Formula & Symmetry & Case & Method & Remark & Result \\
\hline
Zr$_3$TiC$_4$ & Pm$\bar{3}$m & - & DFT-PBEsol & - & E$_{form}$ -0.86 eV per atom \\
In$_3$GaSe$_3$S & P3m1 & (0001) in-plane biaxial strain of +1% & PBE+D3(BJ) & - & ε$_{zz}$ (z normal to the (0001) plane) -0.641 % \\
hexagonal Li$_3$P & P6$_3$/mmc & - & DFT-PBEsol & - & total (electronic + ionic) dielectric constant 11.6 \\
InGaAs2 & P3m1 & - & PET-OMAD-S (machine-learned potential) & - & volume per atom 25.5 Å^3/atom \\
W$_2$SeTe$_3$ & P3m1 & uniaxial strain ∥ [1$\bar{1}$00]: -1.5% & r2SCAN+rVV10 & - & calculated band-gap energy 0.86 eV \\
Cr$_2$PI & Pmn2$_1$ & - & DFT-PBE & - & unit-cell edge length a 3.774 Å; cell parameter along the b axis 6.685 Å; cell length c 6.316 Å; crystal density 5.458 g/cm³; nearest-neighbor distance averaged over all atoms 2.560 Å; shortest center-to-vertex distance in the Cr coordination polyhedron 2.414 Å \\
Ta$_3$IrO$_8$ & P2/m & - & PET-OMat-S (machine-learned potential) & without LO-TO splitting & ω$_{max}$(Γ) 716 1/cm \\
KGaF$_4$ & I$\bar{4}$m2 & - & DFT (LDA) & - & calculated band-gap energy 5.15 eV \\